According to BEEF-vdW on rev-vdW-DF2 geometries, an ordered monolayer of the thiol C6H6S (R-SH → RS* + H*, R = phenyl, H* on a surface anion) on unmodified AlN (10-10) surface (4.32 molecules per square nanometre, with 2 in the computational cell) (remark: this kind of calculation missed its lab check; such changes were mostly too negative) has a surface-dipole contribution to the work function change on coating (vacuum-level step, no band bending) of -0.13 eV.
At the BEEF-vdW on rev-vdW-DF2 geometries level, an ordered monolayer of the carboxylic acid C5H10O2 (R-COOH → RCOO* + ½ H2, R = butyl) on bare Ru(10-10) (3.49 molecules per nm², 2 per cell) (remark: this kind of calculation missed its lab check; such changes were mostly too negative) shows a change in work function after coating (Δφ) of -1.11 eV.
According to rev-vdW-DF2, an ordered monolayer of the alcohol C18H38O (R-OH → RO* + ½ H2, R = octadecyl) on clean Co(0001) (5.44 molecules per square nanometre, with 2 in the computational cell) (remark: this kind of calculation missed its lab check; such changes were mostly too negative) has a change in work function after coating (Δφ) of -2.05 eV.
According to BEEF-vdW on rev-vdW-DF2 geometries, an ordered monolayer of the amine C12H27N (R-NH2 → RNH2*, R = dodecyl) on clean Rh(111) (4.02 molecules per square nanometre, with 1 in the computational cell) (remark: this kind of calculation missed its lab check; such changes were mostly too negative) has a change in work function after coating (Δφ) of -2.79 eV.
At the rev-vdW-DF2 level, an ordered monolayer of the amine C18H39N (R-NH2 → RNH2*, R = octadecyl) on unmodified GaN (10-10) surface (3.04 molecules per square nanometre, with 1 in the computational cell) (remark: this kind of calculation missed its lab check; such changes were mostly too negative; protons moved, so the layer isn't quite the equation's product) shows a surface-dipole contribution to the work function change on coating (vacuum-level step, no band bending) of -0.79 eV.
According to rev-vdW-DF2, an ordered monolayer of the silanetriol C18H40O3Si (O-H* + R-Si(OH)3 → O-Si(OH)2R* + H2O, R = octadecyl) on Si(111), with one OH on each top Si atom (3.13 molecules per square nanometre, with 2 in the computational cell) (remark: this kind of calculation missed its lab check; such changes were mostly too negative; the silanes aren't cross-linked) has a surface-dipole contribution to the work function change on coating (vacuum-level step, no band bending) of 0.01 eV.
At the BEEF-vdW on rev-vdW-DF2 geometries level, an ordered monolayer of the thiol C18H38S (R-SH → RS* + ½ H2, R = octadecyl) on bare Ni(111) (5.5 molecules per nm², 2 per cell) (remark: this kind of calculation missed its lab check; such changes were mostly too negative) shows a change in work function after coating (Δφ) of -1.65 eV.
According to r2SCAN+rVV10 on rev-vdW-DF2 geometries, an ordered monolayer of the phosphonic acid C18H39O3P (R-PO(OH)2 → RPO3H* + ½ H2, R = octadecyl) on bare Ti(0001) (3.37 molecules per nm², 1 per cell) (remark: this kind of calculation missed its lab check; r2SCAN+rVV10's magnetism here may be an artefact; such changes were mostly too negative; a packing with broken molecules is lower, so the layer may not last; without spin, though the layer may be magnetic) has a change in work function after coating (Δφ) of -2.14 eV.